DFT results

With harmonic transition-state theory on rev-vdW-DF2, we obtain for the reaction NH3* + O* → NH2* + OH* on Mo(111) (remark: this method missed its lab check on barriers) a log10 of the forward rate constant in s⁻¹ at 200 °C, per site at unit coverages of 10.2, a log10 of the forward rate constant in s⁻¹ at 300 °C, per site at unit coverages of 10.5, a log10 of the forward rate constant in s⁻¹ at 400 °C, per site at unit coverages of 10.7 and a log10 of the reverse rate constant in s⁻¹ at 300 °C, per site at unit coverages of 10.2.
With RPBE, we obtain for CaAg (Cmcm) (remark: not checked against measurements) a ρ₀λ product along a (constant mean free path approximation) of 19.8 ×10⁻¹⁶ Ω m², a (ρ₀λ)_b, constant mean free path of 15.9 ×10⁻¹⁶ Ω m², a ρ₀λ product along c (constant mean free path approximation) of 10.8 ×10⁻¹⁶ Ω m² and a directionally averaged resistivity–mean free path product, constant-λ approximation of 14.6 ×10⁻¹⁶ Ω m².
Calculations on the reaction Pt(MeCp)(CH3)3* → Pt(CH3)3* + (MeCp)* on Pt(111) with harmonic transition-state theory on rev-vdW-DF2 (remark: this method missed its lab check on barriers) yield a log10 of the forward rate coefficient in s⁻¹ at 200 °C of 8.1, a log10 of the forward rate coefficient in s⁻¹ at 300 °C of 8.9, a log10 of the forward rate coefficient in s⁻¹ at 400 °C of 9.5, a log10 of the reverse rate constant in s⁻¹ at 300 °C, per site at unit coverages of -10.5 and a log10 of the reactive uptake coefficient per gas-surface collision at T = 300 °C of 0.0.
With LAK on r2SCAN geometries, we obtain for an O atom (neighbours Ga at 1.83 Å (which has 4 O), Zn at 2.02 Å (4 O), In at 2.08 Å (5 O); 2.63 Å from the defect) at interstitial H (charge -1; as H on metal; nearest metals Ga at 1.5 Å, Ga at 2.8 Å, Zn at 3.0 Å, Ga at 3.1 Å and Zn at 3.7 Å) in a-InGaZnO4 at a low density of 5.24 g/cm³ (remark: such values missed their lab check; a learned potential made the glass; usually not the lowest form at this charge) a ¹⁷O C_Q of 3.72 MHz and a η_Q of 0.77.
With r2SCAN meta-GGA, we obtain for TaBe12 (I4/mmm) (cell and coordinates from the r²SCAN meta-GGA) an average carrier speed at the Fermi level of 7.43 ×10⁵ m/s.
With PBE0-D3(BJ)/SMD//B3LYP-D4 with no outer waters, we obtain for the aqueous conversion of [Ni(SO3)(H2O)5] (octahedral, triplet, ligand bound by 1 O) to [Ni(SO3)(H2O)4] (octahedral, triplet, ligand bound by 2 O) (balanced by liquid water; ligand, in any protonation state: sulfite) (remark: not checked against measurements) a standard ΔG at 25 °C of 8.4 kJ/mol.
With HSE06 hybrid DFT, we obtain for a N_O center in θ-Al2O3 (lowest formation energy configuration for each q) (remark: not checked against measurements) a defect relaxation volume for q = 0 of 2.6 Å^3.
With B2GP-PLYP-D3(BJ)//ωB97X-D3(BJ), we obtain for the gas-phase dissociation InCl2(SMe) → InCl(SMe) + Cl (remark: not checked against measurements) a BDE at 0 K of 3.71 eV.
With r2SCAN+rVV10, we obtain for the reaction H2S(g) → SH* + H* (dissociative adsorption) at neighbouring atoms of two dimers in one row (bare Si and bare Si) on clean Si(001)-(2×1) surface (in-plane supercell area 2.36 nm²) an interatomic distance of the newly created S-Si bond in the reaction product of 2.15 angstrom and an interatomic distance of the newly created H-Si bond in the reaction product of 1.49 angstrom.
With HSE06 + Boltzmann transport with a constant relaxation time, we obtain for Rh3Tl2S2 (R-3m) (r2SCAN structure) (remark: the same calculation in r2SCAN missed its lab check on Hall coefficients for a constant mean free path) an ordinary R_H (B ∥ a, B → 0, 295 K) of 4.54 ×10⁻¹⁰ m³/C, a low-field ordinary Hall coeff. (295 K, B ∥ c, n-type negative) of 10.2 ×10⁻¹⁰ m³/C and a directionally averaged low-field Hall coefficient R_0 at T = 295 K of 6.41 ×10⁻¹⁰ m³/C.
With DFT (PBEsol), we obtain for interstitial N in a stack of amorphous SiO2 between Mo(110) electrodes with 1.8 more O per nm² (8.9×10¹³ cm⁻² in the outer plane of the electrode at interface 1) (remark: one site in one model; includes a wider rearrangement of the stack; only its sign was checked against measurements) a shift in electron barrier height (positive if the EWF increases) of -0.12 eV.
Calculations on a P atom (bonded to 3 H, and to Ni of the surface) of intact adsorbed PH3 on bare NiAl(110) (coverage 1.08 per nm²) with r2SCAN on r2SCAN+rVV10 geometries yield a ground-state q_Bader(P) of 1.54 e, a QTAIM charge of P in the presence of the core hole, including the hole's charge of 0.21 e and a screening electrons gained by the adsorbate with the core hole (Bader count, which overstates charge transfer) of 0.76.
Calculations on HF adsorbed on β-Si3N4(0001) with 6.0 Cl and 6.0 NH per nm² (coverage 0.67 per nm², intact) with CCSD(T)-corrected RPA+rSE//r2SCAN+rVV10 (remark: not checked against measurements; at best metastable, as a reacted form is lower in r2SCAN+rVV10) yield an adsorption energy, negative when adsorption is favourable of -0.14 eV.
Calculations on surface-bound CH2CHC on silicon-terminated tetragonal MoSi2(112) with rev-vdW-DF2 yield a total net Bader charge summed over the adsorbate atoms of -2.16 e, a work-function difference between the surface with and without the adsorbate, one adsorbate per 1.24 nm² of -0.26 eV and a highest adsorbate normal-mode frequency (harmonic approximation) of 3031 cm⁻¹.
With r2SCAN+rVV10, we obtain for the reaction Si-O + H2 → Si-H + H-O of one molecule with one Si-O bond in organosilicate glass (SiCOH) with one methyl group to each Si (modelled as Si22C22O33H66) (at one 1.63 Å bond picked as typical, with the attacked Si bonded to 3 O and 1 C, and the leaving O to 2 Si at an angle of 133° to the bond) (remark: the glass is a bond-switching model) a ΔE_ZPE (free gas + empty glass → pre-reactive complex) of 0.07 eV, a ZPE(TS) − ZPE(free gas) − ZPE(empty glass) of 0.11 eV and a ZPE(products) − ZPE(free reactant molecule) − ZPE(empty glass) of 0.24 eV.
With r2SCAN meta-GGA, we obtain for a Ga atom (neighbours O at 1.84, 1.95, 1.96 and 1.98 Å; H at 1.76 Å; nearest metal In at 2.95 Å; 1.76 Å from the defect) at an O vacancy holding one H (charge +1; as H on metal; the missing O was bonded to 1 In and 2 Ga; nearest metals Ga at 2.1 Å, In at 2.3 Å, Ga at 2.7 Å, Ga at 3.3 Å and In at 3.5 Å) in amorphous indium-gallium oxide (3:1 In:Ga) (remark: such values missed their lab check; a learned potential made the glass) a ⁷¹Ga quadrupolar coupling constant C_Q of 11.2 MHz and a η_Q of 0.36.